Computed values

Task: estimate the HSE06 result for a (100) slab of Cu2InPd8 [C2/m] (d_slab = 13.2 Å).
Answer: calculated energy band gap 0.00 eV

Task: estimate the PBEsol result for a (10-11) slab of D024 Pd3Zr [P63/mmc] (d_slab = 9.7 Å).
Answer: calculated energy band gap 0.00 eV

Task: estimate the r2SCAN+SOC result for the (010) surface of Pt2B [Pnnm] (13.9 Å film).
Answer: calculated energy band gap 0.00 eV

Q: What does v2-sregTM give for the (100) surface of CaFePN [P4/nmm] (7.3 Å film)?
A: The calculated energy band gap is 0.00 eV.

Task: estimate the HSE06 result for a (110) slab of PdTa5 [P4/mmm] (d_slab = 7.0 Å).
Answer: calculated energy band gap 0.00 eV

Q: What does PBEsol give for a (010) slab of Hg3Se2Te3Zn2 [Cm] (d_slab = 8.7 Å)?
A: The calculated energy band gap is 0.93 eV.

Q: What does HSE06 give for Nb5Cr4Fe [P4/mmm]?
A: The calculated energy band gap is 0.00 eV.

Task: estimate the HSE06 result for CV2 [Pbcn].
Answer: calculated energy band gap 0.00 eV
In experiments on VC0.5 (alloy, orthorhombic, Pbcn), the band gap is 0 eV (a metal, no gap).